Bi₄V₂O₁₁ in P2₁/c, #14, W(V) / r²SCAN, against HSE06's band edges / donor depth below Ec: 1.04 eV / acceptor level above the VBM: 3.45 eV / deepest defect level measured from the nearest band edge: 1.04 eV
Ba4Zr3TiO12 in P4/mmm / r2SCAN / bulk elastic modulus: 166 GPa
Mn₆AlSi in P4/mmm, #123 / r2SCAN / E_form of the lowest-energy stoichiometric antisite pair: 0.13 eV
SbC₂N₂H₅F₆ in P2₁/c, #14 / r²SCAN+rVV10 / G-modulus: 10 GPa / E: 25 GPa
Ba₂GeP₂ in P2₁/c, #14 / r2SCAN / ρ: 4.53 g cm⁻³ / energy relative to competing phases: -26 meV per atom / cohesive energy Ec: 4.00 eV per atom
YNi₅ in P6/mmm, #191 / r2SCAN (remark: another defect is cheaper) / E_form of the lowest-energy stoichiometric antisite pair: 4.97 eV
BeGeN₂ in Pna2₁, #33, Cuᵢ / r²SCAN, against HSE06's band edges / donor depth below Ec: 1.47 eV / acceptor level above the VBM: 3.55 eV / deepest defect level measured from the nearest band edge: 1.47 eV
Sc₆N₅ in C2/m, #12 / r2SCAN / atomic volume: 12.6 Å³/atom